Computed values

Compound & System & Method & Remark & Result \\
\hline
the aqueous cleavage of the Si-N bond of Si(NH2)F2-NHSiH3 (a cluster model of silicon nitride) by water & 3 further explicit waters, in pure water, associative path & DLPNO-CCSD(T)/CBS//B3LYP-D4 plus ωB97M-V/SMD solvation & this method missed its lab check; in ωB97M-V/SMD it lies below a neighboring minimum, so is no barrier from that side & ΔG(TS3, 2 H transfers) vs. separated reactants at 25 °C 43.8 kJ mol⁻¹ \\
aqueous cleavage of the Si-Si bond of SiH(OSiH3)2-SiH3 (a cluster model of silicon's native oxide) by HF & 3 additional explicit H₂O, etchant at 1 mol L⁻¹, associative reaction path & r²SCAN-D4/SMD//B3LYP-D4 & this method missed its lab check; in ωB97M-V/SMD it lies below a neighboring minimum, so is no barrier from that side & ΔG(TS3, 2 H transfers) vs. separated reactants at 25 °C 58.0 kJ mol⁻¹ \\
the aqueous cleavage of the Ge-H bond of GeH(SiH3)F-H (a cluster model of SiGe) by OH⁻ & 3 further explicit waters, etchant at 1 mol/L, associative path & DLPNO-CCSD(T)/CBS//B3LYP-D4 plus ωB97M-V/SMD solvation & this method missed its lab check; in ωB97M-V/SMD it lies below a neighboring minimum, so is no barrier from that side & G(TS3, H transfer) − G(isolated reactants) at 25 °C 93.2 kJ mol⁻¹ \\
the aqueous cleavage of the Si-N bond of Si(NH2)3-NHSiH3 (a cluster model of silicon nitride) by OH⁻ with N(CH3)4⁺ & 3 further explicit waters, etchant at 1 mol/L, its parts already together, associative path & r²SCAN-D4/SMD//B3LYP-D4 & this method missed its lab check; in ωB97M-V/SMD it lies below a neighboring minimum, so is no barrier from that side & G(TS3, H transfer) − G(isolated reactants) at 25 °C 49.4 kJ mol⁻¹; Gibbs free energy of the fourth transition state (H transfer) relative to the separated reactants at 25 °C 49.3 kJ mol⁻¹ \\
the aqueous cleavage of the Si-O bond of Si(OH)2F-OSi(OH)3 (a cluster model of SiO2) by HF with H3PO4 & 3 further explicit waters, etchant at 1 mol/L, its parts already together, associative path & r²SCAN-D4/SMD//B3LYP-D4 & this method missed its lab check; in ωB97M-V/SMD it lies below a neighboring minimum, so is no barrier from that side & ΔG(TS3, Si–O cleavage) vs. separated reactants at 25 °C 30.9 kJ mol⁻¹ \\
Ga–As bond cleavage in Ga(OH)2(H2O)-AsH2 (a cluster model of GaAs) by H3PO4 in aqueous solution & no further explicit waters, etchant at 1 mol/L, a path on which the metal first binds the new group & PBE0-D3(BJ)/SMD//B3LYP-D4 & this method missed its lab check; no saddle was found, so a constrained structure stands in for it; includes the metal's uptake of water; the metal may hold too few waters & ΔG(TS3, Ga–As cleavage) vs. separated reactants at 25 °C -4.7 kJ mol⁻¹ \\
In–Sb bond cleavage in InCl2(H2O)-SbH2 (a cluster model of InSb) by HCl in aqueous solution & 3 extra explicit H2O, [preassociated etchant] = 1 M, via initial coordination of the entering group to the metal & PBE0-D3(BJ)/SMD//B3LYP-D4 & this method missed its lab check; in ωB97M-V/SMD it lies below a neighboring minimum, so is no barrier from that side; includes the metal's uptake of water; the metal may hold too few waters & ΔG(TS3, In–Sb cleavage) vs. separated reactants at 25 °C 33.5 kJ mol⁻¹ \\
aqueous cleavage of the Si-O bond of SiF2-O in the ring SiF2O(SiH2O)3 (a cluster model of SiO2) by HF2⁻ & 3 additional explicit H₂O, etchant at 1 mol L⁻¹, associative reaction path & PBE0-D3(BJ)/SMD//B3LYP-D4 & this method missed its lab check; in ωB97M-V/SMD it lies below a neighboring minimum, so is no barrier from that side & G(TS3, H transfer) − G(isolated reactants) at 25 °C -1.9 kJ mol⁻¹ \\
acid hydrolysis of the Si–C bond in Si(OH)3-CH2SiH3 (a cluster model of SiC or SiCO) by H3O⁺ in aqueous solution & 3 extra explicit H2O, [etchant] = 1 M, dissociative mechanism & PBE0-D3(BJ)/SMD//B3LYP-D4 & this method missed its lab check; in ωB97M-V/SMD it lies below a neighboring minimum, so is no barrier from that side; probably too high, as the hydronium must stay beside the bond & G(TS3, H transfer) − G(isolated reactants) at 25 °C 123.1 kJ mol⁻¹ \\
the aqueous cleavage of the Si-Ge bond of Si(SiH3)2(OH)-GeH3 (a cluster model of SiGe) by HF & 3 further explicit waters, etchant at 1 mol/L, associative path & ωB97M-V/SMD//B3LYP-D4 & this method missed its lab check; in ωB97M-V/SMD it lies below a neighboring minimum, so is no barrier from that side & ΔG(TS3, 2 H transfers) vs. separated reactants at 25 °C 60.9 kJ mol⁻¹ \\
hydrolysis of the Si–N bond in the silicon nitride cluster model Si(NH2)3-NHSiH3 by water in aqueous solution & neat H₂O, associative path, 3 added explicit H₂O & ωB97M-V/C-PCM//B3LYP-D4 & this method missed its lab check; in ωB97M-V/SMD it lies below a neighboring minimum, so is no barrier from that side & G(TS3, H transfer) − G(isolated reactants) at 25 °C 35.5 kJ mol⁻¹ \\
the aqueous cleavage of the Si-N bond of Si(NHSiH3)(NH2)2-NHSiH3 (a cluster model of silicon nitride) by water & 3 further explicit waters, in pure water, associative path & PBE0-D3(BJ)/SMD//B3LYP-D4 & this method missed its lab check; in ωB97M-V/SMD it lies below a neighboring minimum, so is no barrier from that side & G(TS3, H transfer) − G(isolated reactants) at 25 °C 26.9 kJ mol⁻¹; free energy of the Si–N bond-breaking transition state TS4 relative to the isolated reactants at 25 °C 14.6 kJ mol⁻¹ \\
the aqueous cleavage of the Ge-O bond of Ge(OH)3-OGe(OH)3 (a cluster model of GeO2) by H2PO4⁻ & 3 further explicit waters, etchant at 1 mol/L, associative path & ωB97M-V/C-PCM//B3LYP-D4 & this method missed its lab check; in ωB97M-V/SMD it lies below a neighboring minimum, so is no barrier from that side & ΔG(TS3, Ge–O cleavage) vs. separated reactants at 25 °C -0.7 kJ mol⁻¹ \\
the aqueous cleavage of the Si-Ge bond of Si(GeH3)(OH)2-GeH3 (a cluster model of SiGe) by H3PO4 & 3 further explicit waters, etchant at 1 mol/L, associative path & PBE0-D3(BJ)/SMD//B3LYP-D4 & this method missed its lab check; in ωB97M-V/SMD it lies below a neighboring minimum, so is no barrier from that side & G(TS3, H transfer) − G(isolated reactants) at 25 °C 48.3 kJ mol⁻¹ \\
the aqueous cleavage of the Si-O bond of Si(OH)F2-OSiH3 (a cluster model of SiO2) by HF2⁻ & 4 further explicit waters, etchant at 1 mol/L, associative path & PBE0-D3(BJ)/SMD//B3LYP-D4 & this method missed its lab check; in ωB97M-V/SMD it lies below a neighboring minimum, so is no barrier from that side & G(TS3, H transfer) − G(isolated reactants) at 25 °C 2.2 kJ mol⁻¹ \\
aqueous reaction of H2O2 with GeF3-GeH3 (a model cluster for germanium) that oxidizes the Ge–Ge bond & 3 additional explicit water molecules, 1 M etchant, stepwise oxidation & PBE0-D3(BJ)/SMD//B3LYP-D4 & this method missed its lab check; no saddle was found, so a constrained structure stands in for it & G_rel of the 3rd TS (Ge–O bond scission with H transfer, T = 25 °C, zero at isolated reactants) 60.9 kJ mol⁻¹ \\
oxidation of the Ge–S bond in the GeS2 cluster model GeH2(OH)-SGeH3 by Br2 in aqueous solution & 3 additional explicit water molecules, 1 M etchant, stepwise oxidation & ωB97M-V/SMD//B3LYP-D4 & this method missed its lab check; in ωB97M-V/SMD it lies below a neighboring minimum, so is no barrier from that side & G(TS3, H transfer) − G(isolated reactants) at 25 °C -24.4 kJ mol⁻¹ \\
the aqueous cleavage of the Si-Si bond of SiH2(SiH3)-SiH3 (a cluster model of silicon) by water (helped by ethylenediamine) & 3 further explicit waters, etchant at 1 mol/L, associative path & ωB97M-V/SMD//B3LYP-D4 & this method missed its lab check; in ωB97M-V/SMD it lies below a neighboring minimum, so is no barrier from that side & G(TS3, H transfer) − G(isolated reactants) at 25 °C 61.9 kJ mol⁻¹ \\
the aqueous cleavage of the Ge-O bond of GeCl2(OH)-OGeH3 (a cluster model of GeO2) by HF & 3 further explicit waters, etchant at 1 mol/L, associative path & r²SCAN-D4/SMD//B3LYP-D4 & this method missed its lab check; the vibrations don't confirm a saddle & ΔG(TS3, Ge–O cleavage) vs. separated reactants at 25 °C 38.4 kJ mol⁻¹ \\
Si–O bond cleavage in Si(OSiH3)(OH)2-OSiH3 (a cluster model of SiO2) by HF in aqueous solution & 6 additional explicit H₂O, etchant at 1 mol L⁻¹, associative reaction path & ωB97M-V/SMD//B3LYP-D4 & this method missed its lab check; in ωB97M-V/SMD it lies below a neighboring minimum, so is no barrier from that side & ΔG(TS3, Si–O cleavage) vs. separated reactants at 25 °C 38.0 kJ mol⁻¹ \\
the aqueous cleavage of the Y-O bond of Y(OH)2(H2O)-OSi(OH)3 (a cluster model of a silicate of Y) by F⁻ & 3 further explicit waters, etchant at 1 mol/L, a path on which the metal first binds the new group & ωB97M-V/SMD//B3LYP-D4 & this method missed its lab check; in ωB97M-V/SMD it lies below a neighboring minimum, so is no barrier from that side; the vibrations don't confirm a saddle; includes the metal's uptake of water; the metal may hold too few waters; forms with a further bridge, which can be much lower, were left out & ΔG(TS3, Y–O cleavage) vs. separated reactants at 25 °C -16.2 kJ mol⁻¹ \\
cleavage of the Si–N bond of the silicon nitride cluster model Si(NHSiH3)F2-NHSiH3 by HF in aqueous solution & 3 additional explicit H₂O, etchant at 1 mol L⁻¹, associative reaction path & ωB97M-V/SMD//B3LYP-D4 & this method missed its lab check; no saddle was found, so a constrained structure stands in for it & ΔG(TS3, Si–N cleavage) vs. separated reactants at 25 °C 0.5 kJ mol⁻¹ \\
the aqueous cleavage of the Ge-O bond of GeCl(OH)2-OGeH3 (a cluster model of GeO2) by H3PO4 & 3 further explicit waters, etchant at 1 mol/L, associative path & ωB97M-V/C-PCM//B3LYP-D4 & this method missed its lab check; in ωB97M-V/SMD it lies below a neighboring minimum, so is no barrier from that side & ΔG(TS3, Ge–O cleavage) vs. separated reactants at 25 °C 32.0 kJ mol⁻¹ \\
wet-etch step in which aqueous HF cleaves the Si-Si bond of the SiH2(OH)-Si(SiH3)(GeH3)2 cluster representing SiGe & 3 additional explicit H₂O, etchant at 1 mol L⁻¹, associative reaction path & ωB97M-V/SMD//B3LYP-D4 & this method missed its lab check; in ωB97M-V/SMD it lies below a neighboring minimum, so is no barrier from that side & G(TS3, H transfer) − G(isolated reactants) at 25 °C 44.5 kJ mol⁻¹ \\
Hf–O scission reaction between HCl and a water-solvated hafnium silicate cluster (Hf(OH)3-OSi(OH)3) & 3 extra explicit H2O, [preassociated etchant] = 1 M, via initial coordination of the entering group to the metal & ωB97M-V/C-PCM//B3LYP-D4 & this method missed its lab check; no saddle was found, so a constrained structure stands in for it; includes the metal's uptake of water; the metal may hold too few waters; forms with a further bridge, which can be much lower, were left out & ΔG(TS3, Hf–O cleavage) vs. separated reactants at 25 °C -26.5 kJ mol⁻¹ \\
the aqueous cleavage of the Si-H bond of Si(GeH3)2(OH)-H (a cluster model of SiGe) by F⁻ & 3 further explicit waters, etchant at 1 mol/L, associative path & LC-ωPBE-D3(BJ)/SMD//B3LYP-D4 & this method missed its lab check; in ωB97M-V/SMD it lies below a neighboring minimum, so is no barrier from that side & ΔG(TS3, 2 H transfers) vs. separated reactants at 25 °C 92.0 kJ mol⁻¹ \\
the aqueous cleavage of the Si-N bond of Si(OH)2F-NHSiH3 (a cluster model of silicon nitride) by OH⁻ & 3 further explicit waters, etchant at 1 mol/L, associative path & ωB97M-V/C-PCM//B3LYP-D4 & this method missed its lab check; in ωB97M-V/SMD it lies below a neighboring minimum, so is no barrier from that side & G(TS3, H transfer) − G(isolated reactants) at 25 °C 14.5 kJ mol⁻¹ \\
Si-O bond breaking by H3PO4(aq) plus H3O⁺(aq) in SiO2 modeled as a SiF3-OSi(OH)3 cluster & 3 extra explicit H2O, [preassociated etchant] = 1 M, associative mechanism & r²SCAN-D4/SMD//B3LYP-D4 & this method missed its lab check; in ωB97M-V/SMD it lies below a neighboring minimum, so is no barrier from that side; a structure keeps a stray imaginary mode; the vibrations don't confirm a saddle & G(TS3, H transfer) − G(isolated reactants) at 25 °C 27.4 kJ mol⁻¹ \\
the aqueous cleavage of the Si-H bond of SiH(SiH3)2-H (a cluster model of silicon) by OH⁻ with N(CH3)4⁺ & 3 further explicit waters, etchant at 1 mol/L, its parts already together, associative path & ωB97M-V/C-PCM//B3LYP-D4 & this method missed its lab check; in ωB97M-V/SMD it lies below a neighboring minimum, so is no barrier from that side & G(TS3, H transfer) − G(isolated reactants) at 25 °C 43.9 kJ mol⁻¹ \\
reaction Si(GeH3)(OH)2-GeH3 + HF + HCl (aq, Si-Ge cleavage, SiGe cluster model) & 3 extra explicit H2O, [preassociated etchant] = 1 M, associative mechanism & ωB97M-V/C-PCM//B3LYP-D4 & this method missed its lab check; in ωB97M-V/SMD it lies below a neighboring minimum, so is no barrier from that side & ΔG(TS3, 2 H transfers) vs. separated reactants at 25 °C 64.5 kJ mol⁻¹ \\
the aqueous cleavage of the Zr-O bond of Zr(OH)2F-OZr(OH)3 (a cluster model of ZrO2) by HF with H3O⁺ & 3 further explicit waters, etchant at 1 mol/L, its parts already together, a path on which the metal first binds the new group & ωB97M-V/C-PCM//B3LYP-D4 & this method missed its lab check; in ωB97M-V/SMD it lies below a neighboring minimum, so is no barrier from that side; includes the metal's uptake of water; the metal may hold too few waters; forms with a further bridge, which can be much lower, were left out & ΔG(TS3, 2 H transfers) vs. separated reactants at 25 °C -163.4 kJ mol⁻¹ \\
the aqueous cleavage of the Sn-O bond of Sn(OH)3-OSn(OH)2CH3 (a cluster model of a tin-oxo resist) by H2O2 (keeping its O-O bond) & 3 further explicit waters, etchant at 1 mol/L, a path on which the metal first binds the new group & ωB97M-V/SMD//B3LYP-D4 & this method missed its lab check; in ωB97M-V/SMD it lies below a neighboring minimum, so is no barrier from that side; includes the metal's uptake of water; the metal may hold too few waters; forms with a further bridge, which can be much lower, were left out & ΔG(TS3, Sn–O cleavage) vs. separated reactants at 25 °C -2.4 kJ mol⁻¹ \\